First-principles data

| formula | space group | case | method | remark | result |
|---|---|---|---|---|---|
| amorphous In-Ga oxide (In:Ga = 1:2) | - | O atom (bonded to 1 In and 2 Ga; 3.85 Å from the defect) at interstitial H (charge -1; as a hydroxyl; nearest metals Ga at 2.3 Å, In at 2.5 Å, In at 2.5 Å, In at 2.8 Å and Ga at 3.1 Å) | LAK on r2SCAN geometries | such values missed their lab check; a learned potential made the glass; metals trap two of the electrons, and in HSE06 such forms are almost never as stable as charge +1; includes a lasting rearrangement of the glass | quadrupole coupling C_Q of ¹⁷O -5.11 MHz |
| In-Ga-Zn oxide (amorphous, 1:2:1 metal atomic ratio) | - | O atom (bonded to 3 Ga; 3.12 Å from the defect) at an O vacancy with one H 2.4 Å away (charge -1; as H on metal; the missing O was bonded to 3 Ga; the metals nearest to the vacant site are Ga at 1.4 Å, Zn at 2.0 Å, Ga at 2.3 Å, Zn at 3.0 Å and Ga at 3.2 Å) | r2SCAN | such values missed their lab check; a learned potential made the glass; metals trap two of the electrons, and in HSE06 such forms are almost never as stable as charge +1 | quadrupole coupling C_Q of ¹⁷O 5.35 MHz; field-gradient asymmetry η 0.39 |
| Si (elemental silicon) | - | defect pair of a substitutional Al dopant and a substitutional Se dopant, total magnetic moment 0 μB for q = +1 and 1 μB for q = 0 | r2SCAN | such barriers missed their lab check, and real ones can be far lower | Marcus capture barrier (electron capture at charge +1) 0.13 eV; classical capture barrier from the configuration-coordinate curves (hole capture at charge 0) 1.60 eV; Marcus capture barrier (hole capture at charge 0) 1.95 eV |
| orthorhombic HfO2 (hafnium dioxide) | Pca21, no. 29 | defect pair of an Al dopant on a Hf site and a Ta dopant on a Hf site, charge +1, spin 1/2, about C1 symmetry, nucleus: O with 3 Hf at 2.02 to 2.22 Å, 2.68 Å from the atom with the most spin | HSE06 | the electron may be partly the host's own | net p spin on the atom (in its PAW sphere) 0.046 electrons |
| AlN (aluminium nitride) | - | N self-interstitial, total magnetic moment 0 μB for q = +3 and 1 μB for q = +2 | HSE06 | - | mass-weighted displacement ΔQ between the charge states (+3/+2) 3.09 amu^½ Å; largest displacement of an atom between the charge states (+3/+2) 0.48 Å |
| fluorinated α-Al2O3(0001), with 10.2 F per nm² | - | ligand transfer F* + HCOOH → HCOO* + HF, which hands HCOO to a top Al atom (originally bonded to 2 O and 2 F), 1.37 nm² cell | r2SCAN+rVV10 | not checked against measurements; the starting site has a lower form | adsorption energy before reaction (negative if bound) -1.73 eV; reaction energy (from the separated reactants to the separated products) -0.37 eV; reaction energy (from the separated reactants to the adsorbed products, before desorption) -1.39 eV; desorption energy of the gaseous product 1.02 eV |
| CH2CH2OH adsorbed on Ru(0001) precovered with 1.3 hfac per nm² | - | 1.59 nm² cell, hfac: hexafluoroacetylacetonate | rev-vdW-DF2 | - | net Bader charge on the adsorbate -0.11 e; work function change on adsorption -0.29 eV; highest harmonic wavenumber of the adsorbate 3251 cm-1 |
| intermediate in the aqueous oxidation of the Si-Si bond of Si(OH)3-SiH2CH3 (a cluster model of carbon-doped silicon) by H2O2 | - | 3 further explicit waters, etchant at 1 mol/L, multistep oxidation; at this point: adduct | ωB97M-V/SMD//B3LYP-D4 | - | Si-Si Wiberg bond order (bond to the leaving group) 0.88; intrinsic atomic orbital charge on the central Si 1.47 e; intrinsic atomic orbital charge on the leaving Si 0.56 e |
| an O vacancy with added N near the interface of amorphous Al2O3 on amorphous InGaZnO4 | - | 2.5 Å into the amorphous InGaZnO4 from interface 2 | TASK | one site in one model; the defect moves or rebonds away from this site; includes a wider rearrangement of the stack; an unsure charge correction; the same calculation in HSE06 missed its lab check | transition level above valence band of amorphous InGaZnO4 (+4/-1) 1.06 eV |
| O_3≡Si• dangling-bond centre near the interface of nitrided SiO2 on Si0.75Ge0.25(110) strained to Si | - | 6.1 Å into the amorphous SiO2 from interface 1, total charge 0, reaction: Si• + HF → Si-F + H | r2SCAN+rVV10 | one path at one site in one model; the released atom ends up bonded, not free; not checked against measurements | energy of the transition state relative to the neutral dangling bond alone and HF in the gas 0.41 eV; energy of the final state relative to the neutral dangling bond alone and HF in the gas -2.18 eV |
| Al(CH3CH(CH2)CH3)2(EtCp)* → Al(CH3CH(CH2)CH3)2* + (EtCp)* over RuAl(110), Al/Ru termination | - | - | harmonic transition-state theory on r2SCAN+rVV10//rev-vdW-DF2 | the same calculation in rev-vdW-DF2 missed its lab check on barriers; the slab's lower magnetic state isn't used | log10 of the backward rate constant in s⁻¹ (300 °C, per site at unit coverages) 6.3; log10 of the reaction probability per collision from the gas (300 °C) 0.0 |
| B_Mo substitutional defect in amorphous MoN | - | sample mean, one value per site | r2SCAN | a learned potential made the glass | Bader charge of B 1.57 e; Bader volume of B 4.2 Å³; magnetic moment of B 0 μB; distance from B to its nearest atom 1.44 Å |
| gaseous NbO2Cl | - | name: chlorodioxoniobium | binary-encounter-Bethe (BEB) theory on Hartree-Fock orbitals with an ωB97M-V threshold | not checked against measurements | electron-impact ionization rate coefficient (Maxwellian electrons, kT = 2 eV) 1.1e-16 m³/s; electron-impact ionization rate coefficient (Maxwellian electrons, kT = 3 eV) 1.2e-15 m³/s; electron-impact ionization rate coefficient (Maxwellian electrons, kT = 5 eV) 9.6e-15 m³/s |
| an O vacancy near the interface of SiO2 on the polar faces of Al0.25Ga0.75N | - | 1.1 Å into the amorphous SiO2 from interface 2, the N face, (000-1), of Al0.25Ga0.75N against SiO2, total charge 0, reaction: Si-Si + H2O → Si-OH + H-Si | r2SCAN+rVV10 | one path at one site in one model; the bonds that change differ from those named; an end point may not be fully relaxed; more than one step, with one saddle converged; the path dips below its end; not checked against measurements | reverse barrier 1.55 eV |
| cubic TiC (titanium monocarbide) | Fm-3m, no. 225 | Sc diffusing by the vacancy mechanism, Ti-site substitutional–vacancy pair, vacancy also on the Ti site | r2SCAN | not checked against measurements | solute-vacancy binding energy (positive if they attract) 0.45 eV |
| hexagonal La2O3 | P-3m1 | Ge on La's site, net spin 1 μB at charge 0 and 0 μB at charge -1, in a metastable form at charge -1 | HSE06 | one charge is never the lowest (negative U); one vibration describes it poorly; such values missed their lab check | Huang Rhys factor (charge 0, from the geometry of charge -1) 45; effective phonon energy (charge 0, along the 0/-1 configuration coordinate) 35 meV; Huang Rhys factor (charge -1, from the geometry of charge 0) 71; effective phonon energy (charge -1, along the 0/-1 configuration coordinate) 22 meV; emission width at 0 K (electron capture at charge 0) 0.49 eV |
| reaction of H3O⁺(aq) with the InAs model cluster In(OH)2(H2O)-AsH2 that hydrolyzes the In–As bond | - | microsolvated with 1 extra H2O, 1 mol·L⁻¹ etchant, hydrolysis mechanism | LC-ωPBE-D3(BJ)/SMD//B3LYP-D4 | this method missed its lab check; in ωB97M-V/SMD it lies below a neighboring minimum, so is no barrier from that side; includes the metal's uptake of water; the metal may hold too few waters; with so few waters the separated reactants lie too high, so the etchant seems too reactive | Gibbs energy of the second transition state relative to the separated reactants (In-As breaks, 25 °C) 2.4 kJ/mol |
| the reaction hfac* → CHC(CF3)O* + CF3CO* on Rh(100) | - | hfac: hexafluoroacetylacetonate | rev-vdW-DF2 | - | C-C distance in the transition state (breaking bond) 1.90 Å; magnitude of the transition state's imaginary frequency (rigid slab) 299 cm-1; net Bader charge on the adsorbate in the transition state -1.06 e; zero-point correction to the forward barrier -0.06 eV |
| O diffusion along the coincidence interface of Mo(110) with N-terminated TiN(111) | - | matched at 14:13 surface cells, rotated by 0.8°, TiN strained by 0.2% and -2.7% | RPBE | the same calculation in r2SCAN missed its lab check; an idealized interface; the path in the bulk is nearly flat, and its top is unsure | activation energy in the easiest direction minus the bulk's 1.50 eV; activation energy in the easiest direction minus the bulk's, plus the segregation energy -0.30 eV |
| near-interface V_O plus Cl for SiO2 on Si3N4 | - | z = 0.2 Å into amorphous Si3N4, with z = 0 at interface 1 | HISS | one site in one model; shallow levels aren't counted; the defect moves or rebonds away from this site | stable charge with the Fermi level at the VBM of amorphous Si3N4 1 e; stable charge with the Fermi level at the CBM of amorphous Si3N4 -1 e |
| zinc blende AlN with Ca on 16.7% of the cation sites and Ge on 16.7% of the cation sites | - | stress-free, one quasi-random Al32Ca8Ge8N48 cell | r2SCAN+rVV10 | - | mean Bader charge of Al 2.48 e; mean Bader charge of Ge 2.00 e; mean Bader charge of Ca 1.43 e; mean Bader charge of N -2.23 e |
| gas-phase reaction Nb((CH3)3CN)(N(CH3)2)3 + BH3 ⟶ NbH(BH2NC(CH3)3)(N(CH3)2)3, an addition | - | - | PBE0-D3(BJ)//ωB97X-D3(BJ) | not checked against measurements; part of the path wasn't followed, so the barrier may be higher; a lower saddle may exist | transition-state enthalpy at 298 K (relative to the separated reactants, singlet path, step 2 of 2) -97.1 kJ/mol |
| bare Cu(100) | - | ordered monolayer of the amine C6H7N (R-NH2 → RNH2*, R = phenyl), 4.51 molecules per nm², 2 per cell | rev-vdW-DF2 | not every molecule is bonded to the surface | mean number of bonds to the surface 0.5 per molecule; bond length from the molecule's N to the surface's Cu 2.18 Å |
| amorphous In-Ga-Zn oxide (In:Ga:Zn = 2:1:3) | - | O atom (bonded to 1 In, 1 Ga and 2 Zn at 1.84 to 2.54 Å), defect-free, quenched sample 3 | r2SCAN with semicore states | such values missed their lab check; a learned potential made the glass | quadrupole coupling C_Q of ¹⁷O 2.96 MHz |